Simulation summary

crystal & case & functional & remark & result \\
\hline
4H-polytype SiC, (0001) surface with bilayer steps, remaining dangling bonds terminated by H & reaction SiH2Cl2(g) → SiHCl2* + H* (dissociative adsorption; SiHCl2 goes to the C atom and H to the Si atom) at an atom of a step's edge and the lower terrace's nearest (bare C and bare Si), 2.62 nm² cell & RPBE//r²SCAN+rVV10 & not checked against measurements & adsorption energy of the reactant before it reacts (negative values mean binding) 0.32 eV; E_rxn (product vs. separated reactants) -2.16 eV \\
H/Ge(100)-(2×1) with H-Ge-Ge-H dimers & etch step (*Ge)2(*GeH)GeF + HF(g) → (*Ge)2GeF2 + *GeH2 (HF breaking the Ge-Ge dimer bond), 1.28 nm² cell & r²SCAN+rVV10 & not checked against measurements & ΔE_ads prior to reaction (< 0 when bound) -0.49 eV; energy of reaction (infinitely separated reactants to product) -0.66 eV \\
fluorinated monoclinic HfO2(-111), with 18.3 F per nm² & ligand transfer F* + TiCl4 → Cl* + TiFCl3, which hands Cl to a top Hf atom (originally bonded to 5 F and 3 O), 1.31 nm² cell & rev-vdW-DF2//r²SCAN+rVV10 & not checked against measurements; the starting site has a lower form; the surface is metastable, as it has a lower form & ΔE_ads before reaction (negative if bound) -0.30 eV; final-state energy before desorption, relative to the separated reactants -0.02 eV \\
SiO2(101) surface (α-cristobalite) bearing 4.9 OH/nm² as single silanols & reaction O-TaCl4* + BEt3 → O-TaEtCl3* + BEt2Cl (ligand swap with a co-reactant; following O-H* + TaCl5 → O-TaCl4* + HCl; the grafted Ta is bonded to one O and one OH of the surface), 1.63 nm² cell & rev-vdW-DF2//r²SCAN+rVV10 & not checked against measurements & adsorption energy of the reactant before it reacts (negative values mean binding) -0.50 eV; reaction energy ΔE, separated reactants → separated products 0.55 eV; E(separated products, best site found) − E(separated reactants) 0.40 eV; product-complex energy relative to the separated reactants (products adsorbed, not yet desorbed) 0.14 eV; E_des (product) 0.41 eV \\
Si(001)-(2×1):H with rebonded SB steps & reaction SiHCl3(g) + H* → SiHCl2* + HCl(g) (exchange with a surface group; the two bonds swap partners) at a surface Si atom that is rebonded to a step, 4.73 nm² cell & ωB97M-V//r²SCAN+rVV10 & not checked against measurements & adsorption energy of the reactant before it reacts (negative values mean binding) -0.45 eV; reaction energy ΔE, separated reactants → separated products 0.49 eV; product-complex energy relative to the separated reactants (products adsorbed, not yet desorbed) 0.24 eV; E_des (product) 0.25 eV \\
clean surface of amorphous Al2O3 & ligand transfer O* + NbF5 → O-NbF4* + F*, which hands F to a top Al atom (originally bonded to 3 O), 1.11 nm² cell & HSE06-D3(BJ)//r²SCAN+rVV10 & not checked against measurements; a ligand has nearly transferred in the adsorbed state; one patch of a glass that a learned potential made; other bonds change too & ΔE_ads before reaction (negative if bound) -3.04 eV \\
Si0.5Ge0.5(100) 2×1 with a single H bonded to each dimer atom & etch step (*Ge)(*GeH)(*Si)SiH + H2O(g) → (*Ge)(*GeH)(*Si)Si(OH) + H2(g) (H2O replacing H), at a site where one Si atom starts bonded to H at 1.49, Si at 2.36, Ge at 2.40, Ge at 2.45 Å, 1.22 nm² cell & rev-vdW-DF2//r²SCAN+rVV10 & not checked against measurements; one random arrangement of the alloy & ΔE_ads before reaction (negative if bound) -0.21 eV; overall reaction energy, separated reactants to separated products -0.60 eV; final-state energy before desorption, relative to the separated reactants -0.67 eV; reaction energy of the product desorption step 0.07 eV \\
amorphous InGaZnO4 with an OH coverage of 6.9 nm⁻² & etch step HF(g) → F (on 1 Ga) + H (on 1 O) (HF splitting its H-F bond, starting over Ga and O), 1.16 nm² cell & ωB97M-V//r²SCAN+rVV10 & not checked against measurements; one patch of a glass that a learned potential made; the surface is metastable, as it has a lower form & ΔE_ads before reaction (negative if bound) -0.75 eV; product energy with respect to the separated reactants -0.87 eV \\
amorphous HfF4 & ligand transfer F* + Si(CH3)4 → CH3* + SiF(CH3)3, which hands CH3 to a top Hf atom (originally bonded to 6 F), 1.39 nm² cell & r²SCAN+rVV10 & not checked against measurements; one site of one small amorphous model & ΔE_ads before reaction (negative if bound) -0.53 eV; overall reaction energy, separated reactants to separated products 0.67 eV; final-state energy before desorption, relative to the separated reactants -0.36 eV; reaction energy of the product desorption step 1.03 eV \\
(0001) surface of β-Si3N4 terminated by OH (6.0 nm⁻²) and NH (6.0 nm⁻²) & etch step (*N)SiF3 + H2O(g) → *NH + SiF3(OH)(g) (H2O breaking the last Si-N back bond; once the site has reacted with 2 HF), 1.50 nm² cell & HSE06-D3(BJ)//r²SCAN+rVV10 with a ωB97M-V cluster correction & not checked against measurements; the surface is metastable, as it has a lower form & ΔE_ads prior to reaction (< 0 when bound) -0.56 eV; overall reaction energy (isolated reactants to isolated products) -0.34 eV; adsorbed product complex energy with respect to the isolated reactants -1.08 eV; energy required to desorb the volatile reaction product 0.74 eV \\
AlN(10-10), outermost Al atoms each bonded to one NH2, outermost N atoms each bonded to one H & reaction N-H* + MgCp2 → N-Mg(C5H5)* + CpH (first ligand exchange), 0.93 nm² cell & r²SCAN+rVV10 & not checked against measurements & adsorption energy of the reactant before it reacts (negative values mean binding) -1.12 eV; reaction energy ΔE, separated reactants → separated products 0.20 eV; E(separated products, best site found) − E(separated reactants) -0.18 eV; product-complex energy relative to the separated reactants (products adsorbed, not yet desorbed) -0.25 eV; E_des (product) 0.45 eV \\
H-covered GaN(0001)-2×2 with N adatoms & reaction GaCl3(g) + H* → GaCl2* + HCl(g) (exchange with a surface group; the molecule's Cl atom bonds to the surface group's H atom, and the rest of the molecule stays on the surface) at a surface N adatom, 1.05 nm² cell & RPBE//r²SCAN+rVV10 & not checked against measurements & adsorption energy of the reactant before it reacts (negative values mean binding) -1.76 eV; reaction energy ΔE, separated reactants → separated products 1.04 eV; product-complex energy relative to the separated reactants (products adsorbed, not yet desorbed) 1.06 eV; E_des (product) -0.02 eV \\
pristine Mo(110) surface & reaction SiCl4 → SiCl3* + Cl* (dissociative adsorption), 1.12 nm² cell & rev-vdW-DF2//r²SCAN+rVV10 & not checked against measurements & adsorption energy of the reactant before it reacts (negative values mean binding) -0.65 eV; energy change from the separated reactants to the product, at the best site located -3.54 eV \\
α-AlF3(01-12) with one added AlF3 unit & ligand transfer F* + Si(CH3)4 → CH3* + SiF(CH3)3, which hands CH3 to the added Al atom (originally bonded to 5 F), 1.92 nm² cell & rev-vdW-DF2//r²SCAN+rVV10 & not checked against measurements & ΔE_ads before reaction (negative if bound) -0.72 eV; final-state energy before desorption, relative to the separated reactants -0.96 eV; ΔEr between separated reactants and separated products, surface in its lowest-lying structure found 0.14 eV \\
bare Si(001)-2×1 surface with one P atom buried just below the reaction site & reaction Si2H6(g) → Si2H5* + H* (dissociative adsorption) at the two atoms of one dimer (bare Si and bare Si), 2.36 nm² cell & RPBE//r²SCAN+rVV10 & not checked against measurements & adsorption energy of the reactant before it reacts (negative values mean binding) 0.12 eV; E_rxn (product vs. separated reactants) -1.71 eV \\
clean GaAs(001)-β2(2×4) & reaction H2O(g) → OH* + H* (dissociative adsorption) at the two atoms of one dimer (bare As and bare As), the dimer is a top one, 2.55 nm² cell & r²SCAN+rVV10 & not checked against measurements & adsorption energy of the reactant before it reacts (negative values mean binding) -0.89 eV; E_rxn (product vs. separated reactants) 1.06 eV \\